{"formula": "GaP", "case": "point defect Cr_{Ga}, charge 0, spin 3/2, about C3v symmetry, nucleus: Cr with 4 P at 2.36 to 2.38 Å, part of the defect and with the most spin", "xc": "r2SCAN on HSE06 geometries", "remark": "transition-metal guests' couplings missed their lab check; the orbital term is left out, and may be large; in a test radical the isotropic part was over 25% off the all-electron value", "isotropic ⁵³Cr hyperfine coupling constant [MHz]": 3.82, "axial part (A∥ − A_iso)/2 of the ⁵³Cr hyperfine tensor [MHz]": -3.91}
{"formula": "MgO", "case": "point defect Cr_{Mg}, charge 0, spin 2, about D4h symmetry, nucleus: Cr with 6 O at 2.07 to 2.20 Å, part of the defect and with the most spin", "xc": "DD-PBE0 on HSE06 geometries", "remark": "transition-metal guests' couplings missed their lab check; the orbital term is left out, and may be large", "isotropic ⁵³Cr hyperfine coupling constant [MHz]": 34.4, "axial part (A∥ − A_iso)/2 of the ⁵³Cr hyperfine tensor [MHz]": 7.06}